{"compound": "bare β-Si3N4(0001)", "system": "intact adsorbed hexafluoroacetylacetone (enol), coverage 0.67 per nm²", "method": "r²SCAN on r²SCAN+rVV10 geometries", "remark": "the surface is metastable, as it has a lower form; at best metastable, as a reacted form is lower", "E_vac(with adsorbate) − E_vac(without adsorbate) [eV]": -0.01}